Crystal, Symmetry, System, Functional, Remark, Result
Ba2CaO3, "Immm, #71", -, HSE06 hybrid DFT, -, calculated smallest direct gap 3.495 eV
Cd2Hg2ZnS5, "I-4m2, #119", "(001) biaxial strain, ε = -1.5%", rVV10, -, calculated smallest direct gap 0.282 eV
CsVOBrCl3, "P1, #1", "(100) biaxial strain, ε = -1%", DFT (PBEsol), -, calculated smallest direct gap 0.873 eV
magnesium aluminium oxide spinel, "Fd-3m, #227", "(110) biaxial strain, ε = -3%", DFT-LDA, -, calculated smallest direct gap 5.452 eV
CsH2N, "Cm, #8", "(100) biaxial strain, ε = -1%", HSE06 hybrid DFT, -, calculated smallest direct gap 3.187 eV; E_strained − E_unstrained 0.401 meV per atom; average in-plane stress (tensile positive) -0.201 GPa
TeAsCl, "P63mc, #186", +1.2% uniaxial strain parallel to [1-100], DD-RSH-CAM, -, calculated smallest direct gap 1.782 eV
yttrium digermanate, "C2/m, #12", "(001) biaxial strain, ε = +1%", GW (G0W0 from r²SCAN), -, calculated smallest direct gap 6.392 eV
Sn3HfO8, "C2/m, #12", using the Sn3GeO8 cell parameters, HSE03+SOC, -, calculated smallest direct gap 4.431 eV
MgCd5S3Se3, "P3m1, #156", -, HSE06 hybrid DFT, -, calculated smallest direct gap 1.874 eV; hole effective mass (harmonic mean over directions) 0.403 mₑ
PtTeBr2, "P21/m, #11", using the PtTeCl2 cell parameters, rVV10, -, calculated smallest direct gap 1.065 eV
InSbSeTe2, "C2/m, #12", "[010] axis strained by +3%, remaining dimensions unchanged", HISS, -, calculated smallest direct gap 0.641 eV
SrCaMgPSb, "Cmc21, #36", using the SrCaMgAsSb cell parameters, sX-LDA, -, calculated smallest direct gap 1.364 eV
K2BaS2, "I4/mmm, #139", -, HSE06 hybrid DFT, -, calculated smallest direct gap 3.337 eV
ScIrCoAl, "F-43m, #216", -, MN12-SX, doubtful, calculated smallest direct gap 0.347 eV
Mg4OTe3, R3m, -, AM05, -, calculated smallest direct gap 0.817 eV
Cd3Sc3P3SeS2, "Cm, #8", -, DFT-LDA, -, calculated smallest direct gap 1.958 eV
MgCu2GeSe4, "I-42m, #121", -1.5% uniaxial strain parallel to [001], revPBE0, -, calculated smallest direct gap 1.943 eV
NaMgP, "P-6m2, #187", -, TPSSh, -, calculated smallest direct gap 1.520 eV
MgHg2Te3, "Imm2, #44", under an applied pressure of 6 GPa, mBJ, -, calculated smallest direct gap 1.290 eV
Cd3Zn3S2Te4, "Cm, #8", -, AM05, -, calculated smallest direct gap 0.162 eV
Os4Si3Ge, "R3, #146", -, HSE06 hybrid DFT, -, calculated smallest direct gap 1.141 eV; hole effective mass (harmonic mean over directions) 0.743 mₑ; G_Hill 101.3 GPa; modulus of elasticity (Hill average) 266.2 GPa; second-order elastic constant C11 426.3 GPa; second-order elastic constant C12 166.0 GPa
BaPbSe2, "P63/mmc, #194", using the BaCaSe2 cell parameters, HSE06 hybrid DFT, -, calculated smallest direct gap 1.895 eV
Tl2SCl6, "Fm-3m, #225", using the Cs2SCl6 cell parameters, vdW-DF-C09, -, calculated smallest direct gap 2.213 eV
PtSn3S8, "R-3m, #166", -, BLYP, -, calculated smallest direct gap 0.925 eV